Computed values

Q: What does HSE06 give for a complex of Hf substituting for Al and Zr substituting for Al in w-AlN (charge -1, spin 1/2, about Cs symmetry, nucleus: Zr with 5 N at 2.11 to 2.67 Å, part of the defect and with the most spin) (remark: hardly checked against measurements for such a metal; the orbital term is left out, and may be large; the isotropic part lacks core polarization)?
A: The Zr-91 spin-dipolar hyperfine constant A_dip (A∥ = A_iso + 2A_dip) is 9.70 MHz.

Task: estimate the r2SCAN+rVV10 result for the reaction Ca* + 2 HCl(g) + CO(g) → Ca vacancy holding 2 H + CaCl2(CO)(g) at a top Ca atom (originally bonded to 5 O) on clean CaO(100) slab (cell area 1.37 nm²) (remark: not checked against measurements).
Answer: energy change of the overall reaction per etched atom -0.26 eV